DFT results

## tetragonal Sc2AsP [P4/mmm, #123]
DFT-LDA results
cell volume per atom: 18.5 Å³ per atom